ReK₂RbO₄ in No. 82, -0.8% isotropic strain within the (001) plane | PBEsol | strain energy: 0.532 meV atom⁻¹ | mean in-plane stress (negative in compression): -0.557 GPa
RhNaF₆ in No. 148, -2.4% (0001) biaxial strain, out-of-plane dimension fixed | SevenNet-0 (machine-learned potential) (remark: doubtful: it relaxed to a cell whose proportions differ from the given one's by over 8%) | strain energy: 0.874 meV atom⁻¹ | mean in-plane stress (negative in compression): -0.310 GPa
BaSrAsI in R3m, +0.8% biaxial strain in the (11-20) plane | vdW-DF2 | strain energy: 0.743 meV atom⁻¹ | mean in-plane stress (negative in compression): 0.381 GPa
Al₄Ag in No. 166, ε_[112̄0] = +1%, uniaxial | HSE06 | strain energy: 0.933 meV atom⁻¹ | uniaxial stress (+ tensile, − compressive): 1.618 GPa
AlBAs₂ in No. 115, +1.5% isotropic strain within the (001) plane | PBEsol+D3(BJ) | strain energy: 4.166 meV atom⁻¹ | mean in-plane stress (negative in compression): 2.518 GPa
Ga₅InSb₆ in No. 156, -3% (101̄0) biaxial strain, out-of-plane dimension fixed | PBEsol | strain energy: 20.98 meV atom⁻¹ | mean in-plane stress (negative in compression): -4.058 GPa
InYAgNaI₆ in No. 146, +1% isotropic strain within the (0001) plane | r²SCAN | strain energy: 0.552 meV atom⁻¹ | mean in-plane stress (negative in compression): 0.223 GPa
Sn₂PbMgTe₄ in No. 10, +4.5% (001) biaxial strain, out-of-plane dimension fixed | PBEsol | strain energy: 35.14 meV atom⁻¹ | mean in-plane stress (negative in compression): 3.758 GPa
ZnCdS₂ in No. 115, ε_[001] = +1.6%, uniaxial | r²SCAN | strain energy: 0.752 meV atom⁻¹ | uniaxial stress (+ tensile, − compressive): 0.730 GPa
Al₂CuAgO₄ in No. 187, -3.6% (0001) biaxial strain, out-of-plane dimension fixed | LDA+U | strain energy: 37.16 meV atom⁻¹ | mean in-plane stress (negative in compression): -17.78 GPa
WNb₃ in No. 223, strained +2.25% in shear between [001] and [110] | PET-OMat-S (machine-learned potential) | strain energy: 1.334 meV atom⁻¹ | shear stress: 1.036 GPa
layered NbLiO₂, ε_[112̄0] = -3%, uniaxial | r²SCAN | strain energy: 11.80 meV atom⁻¹ | uniaxial stress (+ tensile, − compressive): -13.51 GPa
YLuV2Se8 in I-4, +1.5% biaxial strain in the (001) plane, other dimensions held | PET-MAD-S 1.6 (machine-learned potential) | strain energy: 5.271 meV atom⁻¹ | mean in-plane stress (negative in compression): 2.214 GPa
Mo₂Ti₃ in No. 166, +1% isotropic strain within the (0001) plane | MACE-MPA-0 (machine-learned potential) | strain energy: 2.393 meV atom⁻¹ | mean in-plane stress (negative in compression): 2.405 GPa
AlGa2NAs2 in Imm2, +2.25% uniaxial strain along [100] | SevenNet-l3i5 (machine-learned potential) | strain energy: 2.171 meV atom⁻¹ | uniaxial stress (+ tensile, − compressive): 1.671 GPa
WPtAg in P4/nmm, -2.4% biaxial strain in the (001) plane | EAM (force field) | strain energy: 6.209 meV atom⁻¹ | mean in-plane stress (negative in compression): -2.833 GPa